First-principles data

Zr3SnO8 (space group P2) | DD-RSH-CAM with spin-orbit coupling | theoretical E_gap: 6.40 eV
MnTa (space group Pm-3m) | r2SCAN | bulk modulus: 254 GPa